Simulation summary

HSE06 on r2SCAN geometries predicts that Ti_Si at the Si core of the vacancy-type Frank partial dislocation in silicon carbide (SiC) [P6_3mc, hexagonal] (4H, 1/4[0001] Burgers vector, ⟨11-20⟩ line, (0001) fault, lowest core configuration found, one defect per 12.3 Å of dislocation line) (remark: the same calculation in r2SCAN missed its lab check in Si; the clean core has a lower form, which was corrected for) has a binding energy to the dislocation (positive if they attract, Fermi level 0.59 eV above the valence band) of 1.53 eV and a binding energy to the dislocation (positive if they attract, Fermi level 2.27 eV above the valence band) of 1.10 eV.
r2SCAN gives hydrogen interstitial at the 30° Shockley partial in silicon (Si) [Fd-3m, cubic] (Burgers vector 1/6⟨112⟩, line along ⟨110⟩, glide plane (111), core structure: glide set, with its core atoms paired along the line, one defect per 15.4 Å of line) (remark: this method missed its lab check) a binding energy to the dislocation (positive if they attract, charge +1) of 0.64 eV, a binding energy to the dislocation (positive if they attract, charge 0) of 0.82 eV and a binding energy to the dislocation (positive if they attract, charge -1) of 0.68 eV.
PBEsol gives magnesium replacing molybdenum at the pure edge (1/2)⟨111⟩ dislocation in molybdenum (Mo) [Im-3m, cubic] (b = 1/2⟨111⟩, line direction ⟨112⟩, slip plane (110), defect spacing of 7.7 Å along the line) (remark: the same calculation in r2SCAN missed its lab check in other metals) a binding energy to the dislocation (positive if they attract) of 0.67 eV.
dielectric-dependent r2SCAN hybrid on r2SCAN geometries predicts that titanium on the gallium sublattice at a threading edge dislocation with b = 1/3⟨11-20⟩ in gallium nitride (GaN) [P6_3mc, hexagonal] (Burgers vector 1/3⟨11-20⟩, line along [0001], glide plane (1-100), core structure: 5/7 ring, one defect per 10.4 Å of line) (remark: the same calculation in r2SCAN missed its lab check in Si; the core shifts or is rebuilt, so it depends on the defects' spacing) has a binding energy to the dislocation (positive if they attract, charge +1) of 0.43 eV.
RPBE on PBEsol geometries predicts that iron replacing tungsten at the pure edge (1/2)⟨111⟩ dislocation in tungsten (W) [Im-3m, cubic] (b = 1/2⟨111⟩, line direction ⟨112⟩, slip plane (110), defect spacing of 7.7 Å along the line) (remark: the same calculation in r2SCAN missed its lab check) has a binding energy to the dislocation (positive if they attract) of 1.16 eV.
r2SCAN predicts that interstitial hydrogen at an undissociated basal-plane screw dislocation in aluminum nitride (AlN) [P6_3mc, hexagonal] (Burgers vector 1/3⟨11-20⟩, line along ⟨11-20⟩, core structure: shuffle set, in the middle of a six-membered ring, one defect per 12.4 Å of line) (remark: this method missed its lab check in Si) has a binding energy to the dislocation (positive if they attract, charge +1) of 1.20 eV, a binding energy to the dislocation (positive if they attract, charge 0) of 1.44 eV and a binding energy to the dislocation (positive if they attract, charge -1) of 0.30 eV.
HSE06 on r2SCAN geometries predicts that B on Ge's site at the 90° Shockley partial in Ge [Fd-3m] (Burgers vector 1/6⟨112⟩, line along ⟨110⟩, glide plane (111), core structure: glide set, with the double-period reconstruction, one defect per 16.1 Å of line) (remark: the same calculation in r2SCAN missed its lab check in Si; an electronic state is unsure) has a binding energy to the dislocation (positive if they attract, Fermi level 0.04 eV above the valence band) of 0.38 eV and a binding energy to the dislocation (positive if they attract, Fermi level 0.61 eV above the valence band) of 0.38 eV.
HSE06 on r2SCAN geometries predicts that substitutional Cr on the Ga site at the As-core 30° Shockley partial in gallium arsenide (GaAs) [F-43m, cubic] (Burgers vector 1/6⟨112⟩, line along ⟨110⟩, glide plane (111), core structure: glide set, with its core atoms paired along the line, one defect per 16.0 Å of line) (remark: the same calculation in r2SCAN missed its lab check in Si; includes the potential of a charged line, which depends on the cell) has a binding energy to the dislocation (positive if they attract, Fermi level 0.12 eV above the valence band) of 0.71 eV and a binding energy to the dislocation (positive if they attract, Fermi level 0.93 eV above the valence band) of 1.14 eV.
RPBE on PBEsol geometries gives niobium replacing copper at the pure edge (1/2)⟨110⟩ dislocation in copper (Cu) [Fm-3m, cubic] (b = 1/2⟨110⟩, line direction ⟨112⟩, slip plane (111), defect spacing of 8.7 Å along the line) (remark: the same calculation in r2SCAN missed its lab check) a binding energy to the dislocation (positive if they attract) of 0.23 eV.
r2SCAN on PBEsol geometries predicts that iridium replacing rhodium at the pure edge (1/2)⟨110⟩ dislocation in rhodium (Rh) [Fm-3m, cubic] (b = 1/2⟨110⟩, line direction ⟨112⟩, slip plane (111), defect spacing of 9.3 Å along the line) (remark: this method missed its lab check in other metals; only the best place tried, as it's hardly bound or is repelled) has a binding energy to the dislocation (positive if they attract) of 0.01 eV.
HSE06 on r2SCAN geometries predicts that substitutional N on the C site at the 30° Shockley partial dislocation in carbon (C) [Fd-3m, cubic] (Burgers vector 1/6⟨112⟩, line along ⟨110⟩, glide plane (111), core structure: glide set, with its core atoms paired along the line, one defect per 10.1 Å of line) (remark: the same calculation in r2SCAN missed its lab check in Si) has a binding energy to the dislocation (positive if they attract, Fermi level 0.07 eV above the valence band) of 0.51 eV and a binding energy to the dislocation (positive if they attract, Fermi level 5.13 eV above the valence band) of 4.06 eV.
RPBE on PBEsol geometries predicts that bismuth replacing iridium at the pure edge (1/2)⟨110⟩ dislocation in iridium (Ir) [Fm-3m, cubic] (b = 1/2⟨110⟩, line direction ⟨112⟩, slip plane (111), defect spacing of 9.4 Å along the line) (remark: the same calculation in r2SCAN missed its lab check in other metals) has a binding energy to the dislocation (positive if they attract) of 2.61 eV.
RPBE on PBEsol geometries predicts that Y_Al at the 60° 1/2⟨110⟩ dislocation in aluminum (Al) [Fm-3m, cubic] (b = 1/2⟨110⟩, line direction ⟨110⟩, slip plane (111), defect spacing of 8.5 Å along the line) (remark: the same calculation in r2SCAN missed its lab check) has a binding energy to the dislocation (positive if they attract) of 0.72 eV.